| Crystal | Symmetry | System | Method | Remark | N 1s EB(defective) − EB(pristine) in the initial-state picture for an atom 0.8 Å from the defect centre [eV] | N 1s EB(defective) − EB(pristine) in the initial-state picture for an atom 1.9 Å from the defect centre [eV] | N 1s EB(defective) − EB(pristine) in the initial-state picture for an atom 2.0 Å from the defect centre [eV] | N 1s EB(defective) − EB(pristine) in the initial-state picture for an atom 2.6 Å from the defect centre [eV] | N 1s EB(defective) − EB(pristine) in the initial-state picture for an atom 2.7 Å from the defect centre [eV] | N 1s EB(defective) − EB(pristine) in the initial-state picture for an atom 4.0 Å from the defect centre [eV] |
|---|---|---|---|---|---|---|---|---|---|---|
| h-BN | P63/mmc | carbon-silicon pair (C_B–Si_B), 0 charge state, lattice parameters fixed at experimental values | DFT-r2SCAN | such values missed their lab check | 0.93 | 1.60 | -0.81 | 1.65 | -0.91 | 0.37 |